First-principles data

CuPt3 in Pmmm by GGA-PBEsol → speed of sound (shear waves, polycrystal) 1.872 km/s, Debye temperature from elastic constants 259.6 K
BaYAgSTe2 in Cmcm by r²SCAN → speed of sound (shear waves, polycrystal) 2.133 km/s, Debye temperature from elastic constants 227.9 K